Simulation summary

Q: What does HSE06 hybrid DFT give for an O vacancy near the interface of amorphous SiO2 on amorphous InGaZnO4 (3.0 Å into the amorphous SiO2 from interface 2, at a site bonded to 2 Si) (remark: one site in one model)?
A: The total spin magnetization in charge state +2 is 0.00 μB and the d$_{min}$(Si–Si) across the vacancy, q = +2 is 5.30 Å.

Q: What does HSE06 hybrid DFT give for O vacancy with 2 added H atoms near the amorphous HfO$_{2}$/amorphous In$_{2}$O$_{3}$ interface (0.0 Å into the a-HfO$_{2}$ from interface 1) (remark: one site in one model)?
A: The total spin magnetization in charge state +2 is 0.00 μB.

Q: What does HSE06 hybrid DFT give for H_i near the Al$_{2}$O$_{3}$/Al$_{0.25}$Ga$_{0.75}$N(0001) interface (a-Al$_{2}$O$_{3}$ on Ga-face Al$_{0.25}$Ga$_{0.75}$N(0001), interface 1, 5.0 Å into the a-Al$_{2}$O$_{3}$, 1 O neighbours for q = +1, 2 Al for q = -1) (remark: one site in one model; its depth differs with its charge)?
A: The total spin magnetization in charge state -1 is 0.00 μB, the distance from the H atom to its nearest bonded neighbor, Al, in the -1 charge state is 1.599 Å and the Q(H) from IAO analysis, charge state -1 is -0.28 e.

Task: estimate the HSE06 hybrid DFT result for an O vacancy near the interface of HfO2/SiO2 on Si0.5Ge0.5(001) strained to Si (0.1 Å into the amorphous SiO2 from interface 1, the upper (001) face of Si0.5Ge0.5 against SiO2, at a site bonded to 2 Si) (remark: one site in one model).
Answer: total spin magnetization in charge state -1 1 μB, d$_{min}$(Si–Si) across the vacancy, q = -1 5.26 Å and maximum Hirshfeld spin moment on a single atom (Si), charge state -1 0.49 μB

Q: What does HSE06 hybrid DFT give for an O vacancy with added F near the interface of amorphous HfO2 on amorphous InGaZnO4 (0.0 Å into the amorphous HfO2 from interface 1) (remark: one site in one model)?
A: The total spin magnetization in charge state +1 is 0.00 μB, the distance from the F atom to its nearest bonded neighbor, Hf, in the +1 charge state is 2.082 Å and the Q(F) from IAO analysis, charge state +1 is -0.51 e.

Q: What does HSE06 hybrid DFT give for coplanar P_S–V_S defect pair in 2D 2H-WS$_{2}$ (free-standing monolayer) (remark: such sites, shapes and spins missed their lab check)?
A: The total magnetic moment (spin only) in charge state +1 is 0.0 μB, the shortest P–W interatomic distance at charge +1 is 2.38 Å, the Bader charge on P (q = +1) is -0.53 e, the total magnetic moment (spin only) in charge state 0 is 1 μB, the shortest P–W interatomic distance at charge 0 is 2.40 Å and the Bader charge on P (q = 0) is -0.54 e.

Task: estimate the HSE06 hybrid DFT result for Ti on Mo's site beside an adatom of H in free-standing monolayer 2H-MoS2 (remark: the same atoms are lower as another defect; the spin is unsure; such sites, shapes and spins missed their lab check).
Answer: total magnetic moment (spin only) in charge state +1 2 μB

Task: estimate the HSE06 hybrid DFT result for an O vacancy with 2 Al in place of 2 Hf beside it near the interface of monoclinic HfO2(001) on amorphous SiO2 (defect depth 0.7 Å from interface 1, host m-HfO$_{2}$) (remark: one site in one model).
Answer: total spin magnetization in charge state -2 0.00 μB

Q: What does RPBE-D3(0) on r2SCAN+rVV10 geometries give for one B atom on free-standing monolayer h-BN with a divacancy (at the transition state for passing through) (remark: changing places with one of the sheet's atoms may be far easier)?
A: The net spin moment is 1 μB.

Task: estimate the HSE06 hybrid DFT result for missing N atom near the interface of a Si$_{2}$N$_{2}$O film on Si(001) (2.6 Å from interface 2 in a-Si$_{2}$N$_{2}$O, coordinated by 3 Si) (remark: one site in one model; the defect moves or rebonds away from this site).
Answer: total spin magnetization in charge state -1 0.00 μB and d$_{min}$(Si–Si) across the vacancy, q = -1 3.14 Å

Q: What does HSE06 hybrid DFT give for a vacancy of Ga in free-standing monolayer GaSe (remark: such sites, shapes and spins missed their lab check)?
A: The total magnetic moment (spin only) in charge state +1 is 0.0 μB, the total magnetic moment (spin only) in charge state 0 is 1 μB, the total magnetic moment (spin only) in charge state -1 is 0.0 μB and the total magnetic moment (spin only) in charge state -2 is 1 μB.

Q: What does HSE06 hybrid DFT give for N on O's site with added H near the interface of amorphous Al2O3 on amorphous InGaZnO4 (2.7 Å into the amorphous InGaZnO4 from interface 2) (remark: one site in one model; its depth differs with its charge)?
A: The total spin magnetization in charge state +3 is 1 μB and the maximum Hirshfeld spin moment on a single atom (N), charge state +3 is 0.59 μB.

Task: estimate the HSE06 hybrid DFT result for substitutional defect Rh_W in an unsupported 2H-WSe$_{2}$ sheet one monolayer thick (remark: such sites, shapes and spins missed their lab check).
Answer: total magnetic moment (spin only) in charge state -2 1 μB, shortest Rh–Se interatomic distance at charge -2 2.41 Å and Bader charge on Rh (q = -2) 0.09 e

Task: estimate the HSE06 hybrid DFT result for a Si vacancy near the pseudomorphic Si$_{0.75}$Ge$_{0.25}$/Si(001) interface (4.8 Å into Si from interface 1, 4-fold Si-coordinated site) (remark: one site in one model).
Answer: total spin magnetization in charge state -1 1 μB, d$_{min}$(Si–Si) across the vacancy, q = -1 2.75 Å and maximum Hirshfeld spin moment on a single atom (Si), charge state -1 0.25 μB

Q: What does HSE06 hybrid DFT give for Al on Si's site with added H near the interface of nitrided SiO2 on the polar faces of 4H-SiC (3.1 Å into the 4H-SiC from interface 1, the Si face, (0001), of 4H-SiC against nitrided SiO2) (remark: one site in one model)?
A: The total spin magnetization in charge state 0 is 0.00 μB.

Q: What does HSE06 hybrid DFT give for P_Se in free-standing monolayer 1T-HfSe$_{2}$ (remark: a carrier spreads over the cell; such sites, shapes and spins missed their lab check)?
A: The total magnetic moment (spin only) in charge state 0 is 1 μB, the shortest P–Hf interatomic distance at charge 0 is 2.51 Å and the Bader charge on P (q = 0) is -1.30 e.

Task: estimate the HSE06 hybrid DFT result for a Si DB with three O nearest neighbours near the Si(001)/SiO$_{2}$ interface (model #4) (3.8 Å into the a-SiO$_{2}$ from interface 1) (remark: one site in one model).
Answer: total spin magnetization in charge state 0 1 μB, distance from the Si atom to its nearest bonded neighbor, O, in the 0 charge state 1.637 Å, Q(Si) from IAO analysis, charge state 0 1.40 e and maximum Hirshfeld spin moment on a single atom (Si), charge state 0 0.70 μB

Q: What does HSE06 hybrid DFT give for interstitial H near the interface of amorphous Al2O3 on β-Ga2O3(-201) (z = 1.1 Å into a-Al$_{2}$O$_{3}$ (z = 0 at interface 2), nearest bonded atoms 1 O at q = +1 and 1 Ga at q = -1) (remark: one site in one model)?
A: The total spin magnetization in charge state -1 is 0.00 μB, the distance from the H atom to its nearest bonded neighbor, Ga, in the -1 charge state is 1.576 Å and the Q(H) from IAO analysis, charge state -1 is -0.18 e.

Task: estimate the r2SCAN+rVV10 result for isolated Re atom on a suspended pristine 1H-MoS$_{2}$ monolayer (at its most stable site) (remark: a lower state that displaces an atom of the sheet isn't counted).
Answer: net magnetic moment (spin) 1 μB

Task: estimate the HSE06 hybrid DFT result for substitutional Te on the P site in freestanding single-layer black phosphorus (remark: such sites, shapes and spins missed their lab check).
Answer: total magnetic moment (spin only) in charge state +1 0.0 μB, shortest Te–P interatomic distance at charge +1 2.50 Å, Bader charge on Te (q = +1) 0.39 e, total magnetic moment (spin only) in charge state 0 1 μB, shortest Te–P interatomic distance at charge 0 2.49 Å and Bader charge on Te (q = 0) 0.22 e

Task: estimate the HSE06 hybrid DFT result for H interstitial near the amorphous HfO$_{2}$/amorphous In$_{3}$GaZn$_{2}$O$_{8}$ interface (d = 0.2 Å from interface 1 into a-HfO$_{2}$, bonding: 1 O (q = +1), 1 In + 1 Zn (q = -1)) (remark: one site in one model).
Answer: total spin magnetization in charge state -1 0.00 μB, distance from the H atom to its nearest bonded neighbor, Zn, in the -1 charge state 1.747 Å and Q(H) from IAO analysis, charge state -1 -0.33 e

Task: estimate the HSE06 hybrid DFT result for a vacant N site near the interface of Si$_{3}$N$_{4}$ on both polar faces of Al$_{0.25}$Ga$_{0.75}$N (2.3 Å from the N-face Al$_{0.25}$Ga$_{0.75}$N (000$\bar{1}$) interface (interface 2) into the amorphous Si$_{3}$N$_{4}$, bonded to 3 Si) (remark: one site in one model).
Answer: total spin magnetization in charge state +3 0.00 μB and d$_{min}$(Si–Si) across the vacancy, q = +3 2.42 Å

Task: estimate the r2SCAN+rVV10 result for one C atom on free-standing monolayer 1H-WS2 with one S vacancy in the upper face (where it lands from below) (remark: bonds of the sheet break open).
Answer: net spin moment 0.00 μB

Task: estimate the HSE06 hybrid DFT result for V_O + H near the interface of a-Al$_{2}$O$_{3}$ on a-InGa$_{3}$Zn$_{2}$O$_{8}$ (1.2 Å into the a-Al$_{2}$O$_{3}$ from interface 1) (remark: one site in one model).
Answer: total spin magnetization in charge state -1 0.00 μB, distance from the H atom to its nearest bonded neighbor, Al, in the -1 charge state 1.565 Å and Q(H) from IAO analysis, charge state -1 -0.26 e